With r²SCAN+rVV10, we obtain for the reaction Si2H6(g) → SiH3* + SiH3* (dissociative adsorption; the two halves go to facing atoms of two dimer rows) at whichever two nearby dimer atoms give the lowest path (bare Si and bare Si) on clean Si(001)-(2×1) modelled with a four-dimer supercell (1.18 nm² slab cell) (remark: this method missed its lab check on barriers; a spin crossing wasn't calculated; a state with two lone dangling bonds may have a lower, spin-polarized form; its electronic state is in doubt) a reverse barrier of 2.14 eV. With HSE06-D3(BJ)//r²SCAN+rVV10, we obtain for the ligand transfer O* + NbCl5 → O-NbCl4* + Cl*, which hands Cl to a top In atom (originally bonded to 5 O) on clean In2O3(111) surface of the bixbyite phase (lateral cell area of 1.78 nm²) (remark: not checked against measurements; a higher saddle may lie on the way; other bonds change too) a reverse barrier of 2.14 eV.